First-principles data

Within CAM-B3LYP, K2RbTlCd2Si2S8 (P222) (remark: doubtful: it includes the strain energy of another functional's geometry) is found to have an E_mix (ref. KTlCdSiS4 and KRbCdSiS4, both I222) of 0.664 meV/atom.